crystal	symmetry	system	functional	elastic Debye temperature [K]	expt.
Cr3CuN	Pm-3m	-	PET-OMat-S (machine-learned potential)	529.2	-
Ga$_5$P$_2$As$_2$Sb	No. 44	-	PET-MAD-S 1.6 (machine-learned potential)	337.6	-
C$_3$Si	No. 115	-	GGA-PBEsol	1455	-
Ga$_4$InP$_3$As$_2$	No. 8	-	PET-OMAD-S (machine-learned potential)	328.9	-
NaAgCl$_2$	No. 123	-	GGA-PBE	206.1	-
NbCrCN	P3m1	-	GGA-PBE	815.6	-
Be$_3$CdS$_3$Se	No. 160	-	r²SCAN	429.3	-
wurtzite aluminum arsenide	No. 186	with the lattice vectors of GaAs	r²SCAN	402.4	unstrained AlAs (cubic, F-43m): Debye temperature 417 K (300 K)